Crystal	Space group	Case	Method	Result
rhombohedral Li₂SiTeO₆	R3, No. 146	-	r²SCAN	ΔHf -2.05 eV atom⁻¹
monoclinic silver zinc tin sulfide (Ag₂ZnSnS₃)	C2, No. 5	-	r2SCAN+rVV10	ρ_calc 5.55 g/cm³; E_compound − E_competing phases 49 meV/atom; E_coh per atom 3.41 eV atom⁻¹
hexagonal scandium molybdenum nitride (ScMo₂N₃)	P6₃/mmc, No. 194	-	r²SCAN	V/N 10.3 Å3/atom
La4Co3Ru	R-3m	double counting: fixed, bands: r2scan, kelvin: 600	r2SCAN+DMFT at 600 K with a fixed double counting, paramagnetic	paramagnetic DMFT band gap 0.0 eV; correlation-induced mass enhancement calculated with DMFT 1.40; Sommerfeld coefficient γ per formula unit from DMFT 45.6 mJ/(mol K²); largest screened local moment along one axis from paramagnetic DMFT 0.40 μ_B; largest DMFT instantaneous on-site magnetic moment (z component) 1.50 μ_B